Q: What does HSE06 give for ZnCuMo2O8 (P-1, No. 2) (at 8 GPa)?
A: The magnetic moment is 0.08 μB/atom.

Q: What does PBEsol give for ScAsSb (P4/nmm) (remark: without LO-TO splitting)?
A: The highest zone-center phonon is 214 cm-1.

Task: estimate the OFR2 result for Zn2Sn2BiAsSb2 (P1, No. 1) ([001] axis strained uniaxially by +2.4%).
Answer: computed band gap 0.00 eV

Task: estimate the LDA result for AuRhO2 (P6_3/mmc, No. 194).
Answer: volume 12.2 Å³/atom